Computed values

compound  space group  theory  result
orthorhombic Y₂VRu₃  Cmmm  r²SCAN  4d-projected local density of states at the Fermi level per eV per yttrium atom 0.17; 3d-projected local density of states at the Fermi level per eV per vanadium atom 0.32; 4d-projected local density of states at the Fermi level per eV per ruthenium atom 0.28
monoclinic Sc₂Ag₈Zn  C2/m  r²SCAN  atomic volume 18 Å3/atom